Computed values

| compound | space group | system | functional | remark | result |
|---|---|---|---|---|---|
| monoclinic CdHg$_{2}$Se$_{3}$ | Cc | Zn interstitial | r²SCAN+rVV10 | with one Hg atom pushed out of its site, with the framework broken | binding energy of an extra zinc atom to the host lattice -0.68 eV |
| hexagonal SnRbIO$_{6}$(0001) slab | P6$_{3}$22 | - | DFT-r2SCAN | - | ionization energy 5.32 eV |
| monoclinic Ta$_{2}$MnTe$_{6}$ | C2/m | - | r²SCAN+rVV10 | - | theoretical density 8.12 g/cm^3; energy above the convex hull of competing phases 21 meV atom⁻¹; energy of cohesion 4.27 eV/atom; total density of states (TDOS) at E$_{F}$ 0.42 per eV per atom |
| Ga3AlO6 | Cm | (010) surface | DFT-r2SCAN | - | surface energy per unit area 1.87 J/m² |
| Sr2GdMoO6 | P21/c | - | DFT-r2SCAN | - | heat of formation -3.01 eV/atom |
| tetragonal Pd$_{5}$La$_{2}$Ge$_{2}$ | P4/mmm | neutral Pd-site vacancy | DFT-r2SCAN | - | M$_{tot}$(with vacancy) − M$_{tot}$(pristine) 0.00 μB |
| tetragonal SnCd$_{2}$GeP$_{4}$ | I$\bar{4}$ | temperature: 300, carriers: electrons, doping: 19 | DFT-r2SCAN | - | n-type power factor anisotropy at 300 K (AMSET, best-axis peak over worst-axis value at the same doping) 1.0; maximum n-type thermoelectric figure of merit at 300 K for an assumed κ$_{L}$ 0.25; deformation potential constant E$_{1}$ for electrons 6.9 eV; high-frequency dielectric constant ε$_{∞}$ used in the AMSET calculation 10.8; static relative permittivity supplied to AMSET 13.4 |
| monoclinic Zn$_{7}$CaTe$_{8}$O$_{32}$ | C2 | - | r²SCANh | - | magnetization M 0.00 μB per atom |
| monoclinic Ba$_{2}$SiTe$_{4}$ | P2$_{1}$/m | Mn interstitial | r²SCAN+rVV10, against HSE06's band edges | - | donor transition level below the conduction band minimum 0.54 eV; acceptor energy level E$_{A}$ measured from the top of the valence band 1.41 eV; distance of the deepest charge transition level from the closer band edge 0.81 eV |
| orthorhombic CuGeAsSe | Pca2$_{1}$ | - | DFT-r2SCAN | - | theoretical density 5.54 g/cm^3; energy above the convex hull of competing phases 7 meV atom⁻¹; energy of cohesion 3.48 eV/atom |
| InCrCo$_{2}$ Heusler alloy | - | - | DFT-r2SCAN | - | heat of formation 0.20 eV/atom |
| orthorhombic Sb$_{2}$TeS$_{2}$(101) slab | Pnma | - | r²SCAN+rVV10 | perhaps lowered by a distortion | surface energy per unit area 0.18 J/m² |
| hexagonal Ba$_{8}$Zn$_{7}$PdC$_{8}$O$_{24}$F$_{16}$ | P$\bar{6}$ | - | DFT-r2SCAN | - | magnetization M 0.00 μB per atom |
| tetragonal In$_{3}$AgAs$_{2}$S$_{2}$ | P$\bar{4}$m2 | - | r²SCAN+rVV10 | - | volume 26.1 A^3/atom |
| tetragonal Ga$_{4}$Ti$_{2}$Lu | I4/mmm | - | DFT-r2SCAN | - | volume 17.2 A^3/atom |
| orthorhombic WUC$_{2}$(103) slab | Pnma | - | DFT-r2SCAN | - | surface energy per unit area 2.61 J/m² |
| β-CdP2 | P43212 | neutral Cd vacancy, Cd-rich | DFT-r2SCAN | - | E$_{form}$ 3.01 eV |
| Rb3TlAu6Se5 | P31m | (10-10) surface | the study of adsorption in HSE06 (starting from r²SCAN+rVV10's structures) | - | HSE06 adsorption energy of CO -0.49 eV |
| orthorhombic PdY$_{6}$Te$_{2}$ | Pnma | - | r²SCAN+rVV10 | - | G-modulus 32 GPa; elastic modulus 82 GPa |
| Mg2Si | Fm-3m | (111) surface | RPBE | - | H adsorption energy (RPBE) 0.93 eV |
| monoclinic WYSrNaO$_{6}$ | P2$_{1}$ | - | DFT-r2SCAN | - | heat of formation -2.96 eV/atom |
| trigonal LiGeSbSe$_{3}$ | P3m1 | - | r²SCAN+rVV10 | - | theoretical density 5.32 g/cm^3; energy above the convex hull of competing phases 47 meV atom⁻¹; energy of cohesion 3.29 eV/atom |
| Hf3ZrO8 | P-1 | (111) surface | DFT-r2SCAN | - | surface energy per unit area 1.47 J/m² |
| trigonal Cd$_{3}$PCl$_{3}$(0001) slab | P$\bar{3}$m1 | atoms: as cut, against: water | HSE06, as a correction to r²SCAN+rVV10 | from the mean of two faces 1.1 eV apart | E$_{vac}$ − E$_{VBM}$ (HSE06) 7.41 eV; E$_{vac}$ − E$_{C}$ (HSE06) 4.49 eV |
| orthorhombic Au$_{4}$Zr(100) slab | Pnma | - | DFT-r2SCAN | - | surface energy per unit area 1.26 J/m² |
| orthorhombic AlCuPd$_{3}$ | Cmmm | - | DFT-r2SCAN | - | theoretical density 9.78 g/cm^3; energy above the convex hull of competing phases 51 meV atom⁻¹; energy of cohesion 4.48 eV/atom; total density of states (TDOS) at E$_{F}$ 0.29 per eV per atom |
| orthorhombic Bi$_{2}$GeO$_{5}$ | Cmc2$_{1}$ | - | G0W0 from r²SCAN | - | calculated difference between the direct and fundamental G0W0 band gaps without excitonic effects 0.00 eV |
| Mn2TiO4 | P4322 | face: (0 0 1), u: Mn 0 | r²SCAN+U with 0 eV on Mn | - | OER overpotential 0.46 V; ΔG_O* − ΔG_OH* 1.62 eV; ΔG(*OH) 0.22 eV |
| SrGaP | Pnma | - | DFT-HSE06 | - | heat of formation -0.88 eV/atom |
| tetragonal Al$_{4}$FeMn$_{3}$ | P4/mmm | - | DFT-r2SCAN | - | mean formation energy of a set of vacancies 1.71 eV |
| YCu6Al6 | Immm | (101) surface | DFT-r2SCAN | - | surface energy per unit area 1.62 J/m² |
| orthorhombic ordered HgSe$_{0.75}$S$_{0.25}$ | Pmn2$_{1}$ | - | DFT-HSE06 | - | calculated band gap 0.00 eV |